Hf₀.₁Zr₀.₉S₃ [P2₁/m], disordered solid solution by r²SCAN+rVV10 -> ⟨d_NN(Hf–S)⟩ 2.62 Å, ⟨d_NN(Zr–S)⟩ 2.64 Å
Ti₂FeNiSb₂ (101̄1) [R3m], Sb termination above Ti and Ni by r2SCAN meta-GGA -> vacuum work function 4.6 eV
bulk Janus 3R-MoSeS, small electron polaron by r²SCAN+rVV10 (remark: no self-trapped carrier was found) -> stabilisation energy of the self-trapped state 0.00 eV
NaNb₃O₈ (011) [Ibam], O termination above O and 2 O by r2SCAN meta-GGA -> Δz of surface O (positive away from the slab center) 0.06 Å
GdAl0.5Ga0.5O3 [Pnma], random alloy by r2SCAN meta-GGA -> mean abs. μ_spin in Gd spheres 6.86 μ_B
Hf₂PtAl₃ (101̄1) [R3̄m], PtAl₂ termination above Hf and, on the other side, Hf termination above Al by r2SCAN meta-GGA -> mean E_surf 1.90 J/m^2, directionally averaged mean tensile surface stress f 1.6 N/m
quartz-type BAsO4 [P3121], Si on As's site by HSE06 hybrid DFT (remark: further charges may be stable) -> (−/0) level relative to the valence band maximum 1.34 eV, (−/0) level's depth below the conduction band minimum 5.22 eV
Ca₅Sb₂As₂ (001) [Cmce], 2 Ca termination above Sb, from the bulk band edges by HSE06 hybrid DFT -> CBM depth below vacuum 2.4 eV